DFT results

diamond cubic Si (space group Fd-3m), Zn on Si's site next to interstitial F, charge +1, spin 1, about Cs symmetry, nucleus: F with 1 Si at 1.64 Å and 1 Zn at 2.09 Å, part of the defect, 3.1 Å from the atom with the most spin
functional: PBEsol on HSE06 geometries
remark: the ground state is unsure; not fully relaxed; sensitive to the k-mesh
site spin magnetisation (Voronoi-cell integration): 0.018 electrons

4H-SiC (space group P63mc), F on C's site next to a vacancy of Si, 4H polytype, charge +2, spin 3/2, on the hexagonal site of Si and the quasi-cubic site of C, about Cs symmetry, nucleus: Si with 4 C at 1.85 to 1.90 Å, 1.85 Å from the atom with the most spin, mean of 2 alike, the higher in isotropic coupling's size of 2 such
functional: PBEsol on HSE06 geometries
remark: a state with opposed spins is lower; not HSE06's ground state
site spin magnetisation (Voronoi-cell integration): 0.015 electrons